Calculated properties

* rhombohedral Hf6InN (21-31) in R-3, #148: DFT-r2SCAN surface energy 1.87 J/m2
* cubic MnNiRhIn (331) in F-43m, #216: DFT-r2SCAN surface energy 1.72 J/m2
* MgSb2Se4 in Cmc21, (001) surface: r²SCAN+rVV10 surface energy 0.18 J/m2
* orthorhombic Ni7Ge4 (011) in Imm2, #44, no spin: DFT-r2SCAN surface energy 1.62 J/m2
* tetragonal TiTaC2 (001) in P4/mmm, #123: DFT-r2SCAN surface energy 1.74 J/m2
* monoclinic NdMg2FeO6 (010) in Pc, #7: DFT-r2SCAN surface energy 1.29 J/m2
* rhombohedral Sr2O(CN2) in R-3m, #166, (10-14) facet: DFT-r2SCAN surface energy 0.47 J/m2
* trigonal ScCrTeO6 (0001) in P-31c, #163: DFT-r2SCAN surface energy 1.24 J/m2